First-principles data

* Pb$_2$SnTiO$_6$ (space group P4/mmm, No. 123): PBE+rVV10L (remark: doubtful) direction-averaged hole mass m$_h$ (harmonic mean) 0.489 m_0
* elpasolite dipotassium sodium aluminum hexafluoride: mBJ (remark: doubtful) direction-averaged hole mass m$_h$ (harmonic mean) 5.385 m_0
* ordered ScCl$_{1.5}$Br$_{1.5}$ (space group R3, No. 146): PBE+D3(BJ) (remark: doubtful) direction-averaged hole mass m$_h$ (harmonic mean) 1.139 m_0
* Li2CO3 (space group C2/m): PBE+D4 (remark: doubtful) direction-averaged hole mass m$_h$ (harmonic mean) 2.382 m_0
* Sr$_2$ZrSnO$_6$ (space group P4/mbm, No. 127): r2SCAN (remark: doubtful) direction-averaged hole mass m$_h$ (harmonic mean) 2.217 m_0
* ScGa$_2$BN$_4$ (space group P3m1, No. 156): PBE direction-averaged hole mass m$_h$ (harmonic mean) 0.789 m_0
* Sr$_2$CrN$_3$ (space group P$\bar{1}$, No. 2), at 3 GPa: PBEsol (remark: doubtful) direction-averaged hole mass m$_h$ (harmonic mean) 1.554 m_0
* TlRbH2 (space group P4/mmm): vdW-DF-C09 direction-averaged hole mass m$_h$ (harmonic mean) 0.380 m_0, VRH shear modulus G 12.10 GPa, E$_{VRH}$ 30.67 GPa, C$_{11}$ 57.62 GPa, C$_{12}$ 4.41 GPa
* Ca$_2$HfZrO$_6$ (space group P4/mmm, No. 123), constrained to the Sr$_2$HfZrO$_6$ lattice: mBJ (remark: doubtful) direction-averaged hole mass m$_h$ (harmonic mean) 1.593 m_0
* LaAlZrO5 (space group Amm2), at 6 GPa: r2SCAN (remark: doubtful) direction-averaged hole mass m$_h$ (harmonic mean) 4.571 m_0
* KLaZr2O6 (space group I-42m), +1.2% biaxial strain in the (001) plane: r2SCAN+rVV10 direction-averaged hole mass m$_h$ (harmonic mean) 1.366 m_0
* AgAlSi$_2$N$_4$ (space group I$\bar{4}$, No. 82): PBE direction-averaged hole mass m$_h$ (harmonic mean) 1.051 m_0
* wurtzite boron nitride, +1.6% (11$\bar{2}$0) biaxial strain: vdW-DF-cx direction-averaged hole mass m$_h$ (harmonic mean) 0.694 m_0, strain energy 9.699 meV/atom, avg. in-plane stress (+ = tension) 15.79 GPa
* ordered Sc$_{0.5}$In$_{0.5}$N (space group Cm, No. 8): PBEsol (remark: doubtful) direction-averaged hole mass m$_h$ (harmonic mean) 0.499 m_0
* ScPb$_2$SbO$_6$ (space group P4/mmm, No. 123), +3.6% (100) biaxial strain: PBE direction-averaged hole mass m$_h$ (harmonic mean) 0.617 m_0, strain energy 26.94 meV/atom, avg. in-plane stress (+ = tension) 8.215 GPa
* ordered Ge$_{2.5}$Si$_{0.5}$N$_4$ (space group F$\bar{4}$3m, No. 216), uniaxial [001] strain of +0.5%: PBE direction-averaged hole mass m$_h$ (harmonic mean) 0.706 m_0, strain energy 0.296 meV/atom, uniaxial stress (+ tensile, − compressive) 1.464 GPa
* LaAgTa$_2$O$_7$ (space group I$\bar{4}$m2, No. 119): r2SCAN+D3(BJ) direction-averaged hole mass m$_h$ (harmonic mean) 2.354 m_0
* CaZrO3 (space group P4mm): PBEsol (remark: doubtful) direction-averaged hole mass m$_h$ (harmonic mean) 1.605 m_0
* GeSe2 (space group Ibam), on the lattice of SiSe2: PBE+D3 direction-averaged hole mass m$_h$ (harmonic mean) 1.568 m_0
* ordered Cd$_{0.25}$Zn$_{0.75}$Se (space group P$\bar{4}$3m, No. 215): PBEsol direction-averaged hole mass m$_h$ (harmonic mean) 0.202 m_0
* WMo$_3$Se$_2$Te$_6$ (space group P3m1, No. 156), uniaxial [1$\bar{1}$00] strain of -1.5%: rev-vdW-DF2 direction-averaged hole mass m$_h$ (harmonic mean) 2.282 m_0, strain energy 2.352 meV/atom, uniaxial stress (+ tensile, − compressive) -2.049 GPa
* ordered Cd$_{0.875}$Zn$_{0.125}$Te (space group P3m1, No. 156): PBEsol direction-averaged hole mass m$_h$ (harmonic mean) 0.172 m_0
* CdHgZnS$_3$ (space group Imm2, No. 44), [001], [100] shear strain component = +2.25%: PBE direction-averaged hole mass m$_h$ (harmonic mean) 0.200 m_0, strain energy 0.949 meV/atom, shear stress component 0.654 GPa
* ordered Mg$_{0.375}$Zn$_{0.625}$O (space group P3m1, No. 156), +2% biaxial strain parallel to (11$\bar{2}$0), zero out-of-plane strain: PBE+D3(BJ) direction-averaged hole mass m$_h$ (harmonic mean) 0.828 m_0